Computed values

Cd3ZnTe4 (space group Cm, monoclinic) by MACE-MPA-0 (machine-learned potential) => average volume per atom 35.0 Å³/atom
BeZnSe2 (space group Pmc21, orthorhombic), (010) surface plane, 13.2 Å film by TASK => ionization potential 5.94 eV
Zr2Ta3NbN2 (space group P4mm) by r²SCAN => density of states N(E) averaged over approximately E_F ± 0.4 eV 0.618 states/eV per atom, energy relative to the composition-weighted average of ZrNb2N and ZrTa2N in their P4/nmm forms -0.204 meV atom⁻¹
MgLaCuGa2 (space group I-4m2, tetragonal), (100) surface plane, 4.3 Å film by SG4 => vacuum work function 3.16 eV
ScAg3Zn2 (space group P63/mmc, hexagonal) by HSE => density of states N(E) averaged over approximately E_F ± 0.4 eV 0.410 states/eV per atom
In2S3 (space group R-3c), Au substituting for In, 1 in 12 by DFT-LDA (remark: doubtful: it includes the strain energy of another functional's geometry) => substitutional energy 2.37 eV
MnNiSn (space group P63/mmc) by HSE (remark: doubtful: it includes the strain energy of another functional's geometry) => formation energy -0.24 eV/atom
CrCuAl (space group P4/nmm, tetragonal), point defect V(Cu)⁰, 24-atom cell by r²SCAN => mean outward displacement of first-shell atoms from the defect site -0.038 Å, displacement d_max of the most displaced host atom 0.089 Å
Ti3IrCo2 (space group P-3m1, trigonal), (10-10) surface plane, 11.0 Å film by r²SCAN (remark: doubtful) => magnetic moment 0.24 μ_B/atom
ZrTi4Se10 (space group P-3m1), neutral Ti vacancy (site 1 of 2), 45-atom cell, from the pure elements by HSE06+D3(BJ) (remark: doubtful: it includes the strain energy of another functional's geometry) => formation energy E_f 7.56 eV
Zr2TiTe6, point defect V(Te)⁰ (next to 2 Ti and 1 Zr) in a sheet, 27-atom cell by r²SCAN+SOC => vacuum work function 4.77 eV
TiRh2Al (space group I4/mmm, tetragonal), point defect Ti(Al)⁰, 32-atom cell, from the pure elements by r²SCAN => formation energy E_f 1.36 eV
rubidium tetrafluoromanganate(II) (Rb2MnF4) (space group C2/m, monoclinic) by PBEsol+U => largest on-site spin moment 4.616 Bohr magnetons
MoFe2Pt3 (space group P4/mmm, tetragonal), (110) surface plane, 7.6 Å film by MS-B86bl => vacuum work function 4.79 eV
LiTlZnSe2 (space group C2/m, monoclinic), (110) surface plane, 11.6 Å film by HSE => calculated energy band gap 2.45 eV
Y3ZnAl2 (space group P4/mmm, tetragonal), point defect Si(Al), 1 in 8 by HSE => density of states N(E) averaged over approximately E_F ± 0.4 eV 0.374 states/eV per atom
Ti2Mo6CN3 (space group C2, monoclinic), point defect P(N) (next to 6 Mo), 1 in 9 by r²SCAN => density of states N(E) averaged over approximately E_F ± 0.4 eV 0.476 states/eV per atom
Mg5Pt20Zn13Sn2 (space group C2/m), middle pair by GGA-PBEsol => density of states N(E) averaged over approximately E_F ± 0.4 eV 0.225 states/eV per atom
IrNiSe4 (space group C2/m) by HSE06+D3(BJ) => density of states N(E) averaged over approximately E_F ± 0.4 eV 0.294 states/eV per atom
In5NP4 (space group R3m, rhombohedral), (11-20) surface plane, 4.0 Å film by r²SCAN+D3(BJ)-ATM => electron affinity χ 3.65 eV
Ti4Ag5Au (space group Amm2) by MACE-MPA-0 (machine-learned potential) => formation energy 0.01 eV/atom
NaBi2 (space group Fd-3m, cubic), point defect K(Na), 25% K by PBEsol+D3(BJ) (remark: doubtful) => density of states N(E) averaged over approximately E_F ± 0.4 eV 0.386 states/eV per atom
ruthenium(III) iodide (RuI3), 2D sheet by HSE => calculated gap between the highest occupied and lowest unoccupied levels 1.046 eV, largest on-site spin moment 0.847 Bohr magnetons
TiCoGe (space group P31m, trigonal), point defect Sb(Ge) (next to 6 Co and 3 Ti), 1 in 9 by AM05 (remark: doubtful: the cells may be in different spin or electronic states, so their differences needn't come from the stated change) => density of states N(E) averaged over approximately E_F ± 0.4 eV 0.789 states/eV per atom, spin polarization ratio near the Fermi energy 0.15 %, cell spin magnetic moment 0.310 Bohr magnetons, largest on-site spin moment 0.281 Bohr magnetons
α-lead dioxide (space group Pbcn, orthorhombic), point defect Nb(Pb), 25% Nb by r²SCAN => lattice constant a 5.091 Å, b-axis lattice constant 5.932 Å, lattice parameter c 5.393 Å, ⟨d_NN⟩ (dopant site, 6-fold coordination) 2.027 Å, per-atom volume change ΔV/V_0 -1.031 %
scandium(III) selenide (Sc2Se3) (space group C2/m, monoclinic), point defect Cl(Se) (site 1 of 2), 1 in 18 by HSE (remark: doubtful: it includes the strain energy of another functional's geometry) => substitutional energy 0.08 eV
V2Rh3 (space group Immm, orthorhombic), (110) surface plane, 4.3 Å film by HSE => calculated energy band gap 0.00 eV
HgHI (space group P1), sheet, 1 layer by GLLB-SC => effective mass of electrons 0.33 m0
Hf2TiV2S10 (space group P-3m1, trigonal) by r²SCAN => density of states N(E) averaged over approximately E_F ± 0.4 eV 0.319 states/eV per atom, spin polarization ratio near the Fermi energy 79.49 %, largest on-site spin moment 1.249 Bohr magnetons
La6GeSe5 (space group C2/m), I substituting for Se (site 3 of 3), 1 in 15 by SCAN+rVV10 => density of states N(E) averaged over approximately E_F ± 0.4 eV 0.501 states/eV per atom
InGa4N5 (space group Imm2, orthorhombic), point defect Si(N) (next to 2 Ga and 2 In), 1 in 15 by r²SCAN => cell spin magnetic moment 1 Bohr magnetons, largest on-site spin moment 0.227 Bohr magnetons
Ti6NbMoCo4 (space group I4/mmm, tetragonal) by r²SCAN => K_0 178 GPa